Computed values

Compound; Symmetry; Case; Method; Result; experiment
SiSn; Imm2; -; PBEsol; "Hill-averaged shear modulus G_H 27.58 GPa; VRH Young's modulus 71.12 GPa; Poisson's ratio (Voigt–Reuss–Hill average) 0.289; calculated Vickers hardness (empirical relation) 4.164 GPa; speed of sound (longitudinal, polycrystalline) 4.651 km s⁻¹; S-wave velocity of the polycrystalline material 2.532 km s⁻¹"; -
AlB2-type VB2; -; under uniaxial strain of -0.75% in the [11-20] direction; AM05; "density of states within about 0.2 eV of the Fermi energy 0.389 states/eV per atom; ⟨v_F⟩ 5.041 10⁵ m/s; direction-averaged Drude plasma frequency 6.192 eV; ⟨ρλ⟩ (orientational average) 7.011 10⁻¹⁶ Ω m²; E_strained − E_unstrained 0.906 meV per atom; σ_uniaxial (tensile > 0) -5.026 GPa"; -
Ga2AlN3; I-4m2; with the lattice vectors of In2AlN3; LDA; hole conductivity effective mass (directional harmonic mean) 0.292 m_e; -
CsCl-type CaPd; Pm-3m; -; PBEsol; "density of states within about 0.2 eV of the Fermi energy 0.400 states/eV per atom; Hill-averaged shear modulus G_H 21.08 GPa; VRH Young's modulus 56.98 GPa; elastic constant C11 79.96 GPa; elastic constant C12 55.87 GPa; elastic constant C44 30.68 GPa"; -
rock salt BaTe; Fm-3m; -; PBEsol; "Poisson's ratio (Voigt–Reuss–Hill average) 0.266; speed of sound (longitudinal, polycrystalline) 3.270 km s⁻¹; S-wave velocity of the polycrystalline material 1.846 km s⁻¹; Debye temperature (elastic) 175.9 K"; -
rock salt SrS; Fm-3m; at 8 gigapascals; HSE06@PBE; theoretical minimum vertical band gap 3.685 eV; SrS (NaCl structure, Fm-3m) at ambient pressure: smallest direct gap 4.83 eV (2 K, at X)
NaTl-type LiAl; -; at 5 gigapascals; PBEsol; "a-axis length 6.143 Å; density 1.944 g/cm^3; average distance from each atom to its closest neighbor 2.660 Å; shortest Al–neighbor distance in the first coordination shell 2.660 Å; maximum distance from Al to its first-shell neighbors 2.660 Å; relative volume variation -8.165 %"; "LiAl (δ, cubic, Fd-3m) at ambient pressure: density 1.725 g/cm³; LiAl (δ, cubic, Fd-3m) at ambient pressure: a = 6.37 Å"
Zn2SSe; P-4m2; +4.5% (001) biaxial strain, out-of-plane dimension fixed; PBE0@PBE; theoretical minimum vertical band gap 3.055 eV; -